At the WC level, orthorhombic HfSi₄TaTi₂ [Pmmm, orthorhombic] shows a mean density of states in a window of roughly ±0.2 eV centred on EF of 0.565 states/eV per atom. At the PET-OMat-S+D3(BJ) (machine-learned potential) level, rhombohedral InNi₂PTi₂ [R3m, rhombohedral] (on the lattice of Ti2Ni2AlP) shows an incompressibility of 198 GPa. At the r2SCAN meta-GGA level, orthorhombic BaCa₂O₉Ti₃ [Cmmm, orthorhombic] (at 3 GPa) shows a lattice constant a of 5.509 angstrom, a cell length b of 16.45 angstrom, a unit cell dimension c of 3.883 angstrom, a density of 4.766 g/cc, an average nearest-neighbour interatomic distance of 2.083 angstrom and a minimum first-shell distance around O of 1.915 angstrom. At the DFT (PBE) level, orthorhombic Al₆CoRh₃Ru₂ [Pmmm, orthorhombic] (-3% uniaxial strain along [001]) shows a maximum first-shell bond length around rhodium of 3.028 angstrom and an avg. transverse strain εT of 0.840 %. According to HSE06@PBE, orthorhombic B₃GaN₂P₂ [Pmm2, orthorhombic] has a calculated band gap Eg of 1.22 eV. According to DFT (PBE), K2As2SnS6 [P-3] (+0.75% uniaxial strain along [11-20]) has an energy relative to the unstrained structure of 0.259 meV/atom and a longitudinal stress in uniaxial tension (+) or compression (−) of 0.403 GPa. According to optB88-vdW, monoclinic germanium carbide [Pm, monoclinic] (+2% uniaxial strain along [100]) has a calculated band gap Eg of 0.00 eV. At the DFT (PBEsol) level, rhombohedral Al₄N₅Y [R3̄m, rhombohedral] shows an effective mass of electrons of 0.46 mₑ. At the rigid-ion Morse (force field) level, Si2GeO6 [C222] (-2.4% biaxial strain in the (001) plane) shows an energy relative to the unstrained structure of 7.169 meV/atom and a half-trace of the in-plane stress tensor (compression negative) of -3.230 GPa. According to PET-OMat-S+D3(BJ) (machine-learned potential), trigonal Ge₂S₇SeSn₂ [P3m1, trigonal] has an incompressibility of 40 GPa. According to PBE+D3(BJ), rhombohedral InSbSe₂Te [R3m, rhombohedral] has an atomic volume of 27.5 A^3/atom. At the DFT-LDA level, monoclinic O₈Si₃Ti [C2/m, monoclinic] shows a harmonic average of the effective mass of holes over crystal directions of 1.434 mₑ. According to DFT (PBEsol), hexagonal CuLi₂RbS₂ [P6̄m2, hexagonal] has a density of 3.226 g/cc, an average nearest-neighbour interatomic distance of 2.760 angstrom, a lattice constant a of 4.705 angstrom, a unit cell dimension c of 6.097 angstrom and a ⟨dNN⟩ (Rb site, 3-fold coordination) of 2.716 angstrom. According to DFT (PBE), rhombohedral AlCuSSe [R3m, rhombohedral] (-2.25% biaxial strain in the (11-20) plane) (remark: doubtful: the gap is so narrow that the bands may be crossed or inverted) has a calculated direct gap Eg,dir of 0.083 eV. According to DFT (PBE), hexagonal BaLiP [P6̄2m, hexagonal] has a calculated direct gap Eg,dir of 0.809 eV. At the DFT-LDA level, tetragonal O₆PbSr₂Zr [P4/mmm, tetragonal] (on the lattice of Sr2ZrTiO6) shows a harmonic average of the effective mass of holes over crystal directions of 0.648 mₑ. At the DFT (PBEsol) level, trigonal ordered CdSe₀.₅Te₀.₅ [P3m1, trigonal] shows a density of 5.745 g/cc, an average nearest-neighbour interatomic distance of 2.683 angstrom, a lattice constant a of 4.447 angstrom, a unit cell dimension c of 7.280 angstrom and a minimum pair distance r_min around Cd sites of 2.637 angstrom. At the PET-OMAD-S (machine-learned potential) level, monoclinic AlGaN₅ScY₂ [Cm, monoclinic] shows an atomic volume of 11.7 A^3/atom. According to PET-OMat-S (machine-learned potential), rhombohedral Al₂CTe [R3m, rhombohedral] has a G_VRH of 34.25 GPa, a VRH-averaged elastic modulus E of 86.05 GPa, a c11 of 144.8 GPa, a c12 of 30.20 GPa, a c13 of 25.34 GPa and a c33 of 91.15 GPa. According to DFT (PBE), cubic AuNbO₆Sr₂ [Fm3̄m, cubic] has a mean density of states in a window of roughly ±0.2 eV centred on EF of 0.269 states/eV per atom. At the DFT (PBEsol) level, filled skutterudite Fe₄LaP₁₂ (remark: doubtful) shows a mean density of states in a window of roughly ±0.4 eV centred on EF of 0.290 states/eV per atom. According to DFT (PBE), CrNbO4 [Cmcm] has a maximum spin magnetic moment on a single atom of 2.776 μB. At the WC level, trigonal Eu₃STe₂ [P3̄m1, trigonal] shows a net magnetization of 3.49 μ_B/atom. At the DFT (PBEsol) level, Ta3WMo4N4 [P4mm] (+0.75% biaxial strain in the (001) plane) shows an atomic volume of 12.2 A^3/atom.